{"compound": "4H-SiC", "system": "Si-site Al neighboring a native C interstitial, lowest-energy structure taken separately for each charge", "method": "hybrid DFT (HSE06)", "remark": "not checked against measurements", "formation energy change ΔE_form at the VBM for defect charge +1 and a -1.5% hydrostatic change in cell volume [meV]": 306, "formation energy change ΔE_form at the VBM for defect charge +1 and a +1.5% hydrostatic change in cell volume [meV]": -300, "change in defect formation energy at -2% biaxial strain in the (001) plane for charge state +1, with the Fermi level at the VBM [meV]": 594, "change in defect formation energy at +2% biaxial strain in the (001) plane for charge state +1, with the Fermi level at the VBM [meV]": -493, "ΔE_form (-1% strain, uniaxial stress ∥ [100], q = +1, EF at VBM, most stable orientation) [meV]": 167, "ΔE_form (+1% strain, uniaxial stress ∥ [100], q = +1, EF at VBM, most stable orientation) [meV]": -80}
{"compound": "corundum (Al2O3)", "system": "Al-site Hf neighboring a vacant Al site, lowest-energy structure taken separately for each charge", "method": "hybrid DFT (HSE06)", "remark": "the supercell may bias an open shell's anisotropy; not checked against measurements", "formation energy change ΔE_form at the VBM for defect charge -1 and a -1.5% hydrostatic change in cell volume [meV]": 316, "formation energy change ΔE_form at the VBM for defect charge -1 and a +1.5% hydrostatic change in cell volume [meV]": -323, "change in defect formation energy at -2% biaxial strain in the (001) plane for charge state -1, with the Fermi level at the VBM [meV]": 300, "change in defect formation energy at +2% biaxial strain in the (001) plane for charge state -1, with the Fermi level at the VBM [meV]": -655, "ΔE_form (-1% strain, uniaxial stress ∥ [100], q = -1, EF at VBM, most stable orientation) [meV]": -5, "ΔE_form (+1% strain, uniaxial stress ∥ [100], q = -1, EF at VBM, most stable orientation) [meV]": -142}